{"compound": "GaF3(01-12) plus one GaF3 unit", "system": "reaction Ga(acac)3* → Ga(acac)3(g) at the added Ga atom (originally bonded to 6 F), 2.01 nm^2 surface supercell", "method": "HSE06-D3(BJ)//r²SCAN+rVV10", "remark": "not checked against measurements; a state may be metastable; crowded by its periodic images", "desorption energy (E_des) of the etch product [eV]": 2.40}